| compound | symmetry | system | functional | remark | result | experiment |
|---|---|---|---|---|---|---|
| Na2W4O13 | Cm, No. 8 | - | HSE06 | - | theoretical band-gap energy 2.44 eV | Na2W4O13 (P-1): band gap = 3.1 eV |
| LaHfCo6B4 | Pmmm | - | r²SCAN | - | formation enthalpy -0.36 eV per atom | - |
| CdCrF5 | C2/c, No. 15 | - | r2SCAN+U | - | ρ 4.45 g/cm3; formation energy ΔEcp relative to the most competing phases 26 meV/atom | - |
| Nb4Co8Al3Si | Pm-3m, No. 221 | - | r²SCAN | - | ρ 7.63 g/cm3; formation energy ΔEcp relative to the most competing phases 17 meV/atom; cohesive energy 5.39 eV per atom; total DOS at the Fermi energy 0.13 per eV per atom | - |
| NaLiSe | Pnma | - | HSE06 | - | theoretical lowest direct bandgap 3.55 eV | - |
| Na6Si2O6(O2) | P1, No. 1 | compare: mixture | RPBE | - | volume V from the Hammer–Hansen–Nørskov functional (RPBE) 13.79 Å3/atom; RPBE formation energy -1.852 eV per atom | - |
| LaRh3Ge2 | Imma, No. 74 | - | r²SCAN | - | theoretical band-gap energy 0.00 eV | - |
| SrCuIO6 | P312, No. 149 | - | r2SCAN+rVV10 | - | magnetic moment 0.00 Bohr magnetons per atom | - |
| K2WF7 | P2_1, No. 4 | - | r2SCAN+U | - | formation enthalpy -2.98 eV per atom | - |
| simple cubic Ge | - | - | PBE | - | formation enthalpy 0.24 eV per atom | - |
| LiMn3O6 | Pmn21 | - | r2SCAN+U | - | formation enthalpy -1.98 eV per atom | - |
| Rb2SbCl6 | Fm-3m, No. 225 | - | r2SCAN+rVV10 | - | magnetic moment 0.00 Bohr magnetons per atom | - |
| PbCd4HfO8 | P2/m | - | r²SCAN | - | volume per atom 13.1 Å3/atom | - |
| Lu2B4O8(C2O4) | P-1, No. 2 | - | r²SCAN | - | ρ 4.30 g/cm3; formation energy ΔEcp relative to the most competing phases 116 meV/atom; cohesive energy 6.65 eV per atom | - |
| AgVO3 | Pbcm, No. 57 | - | PBE | - | formation enthalpy -1.65 eV per atom | - |
| Sr3Tm4O9 | R3, No. 146 | - | r²SCAN | 4f moments left out | magnetic moment 0.00 Bohr magnetons per atom | - |